Formula	Symmetry	Method	Result
V$_{3}$O$_{7}$	C2/c	r2SCAN+U shifted to the HSE06 gap	static refractive index n(0) 2.26; electronic contribution to the dielectric constant 5.12; n at 589 nm 2.37; Δn (long-wavelength limit) 0.084; optical anisotropy Δn (589 nm) 0.094; direct absorption edge (α = 1 μm⁻¹) 2.80 eV
ScNaS$_{2}$	R$\bar{3}$m	r2SCAN shifted to the HSE06 gap	static refractive index n(0) 2.31; electronic contribution to the dielectric constant 5.33; n at 589 nm 2.44; Δn (long-wavelength limit) 0.160; optical anisotropy Δn (589 nm) 0.210; Abbe no. 13